| compound | space group | theory | energy above the ground-state hull [meV atom⁻¹] | cohesive energy (E_coh) [eV per atom] | density ρ [g/cc] |
|---|---|---|---|---|---|
| Cr(C3H6O)2(SCN)2 | P-1 | r2SCAN+rVV10 | 218 | 4.53 | 1.56 |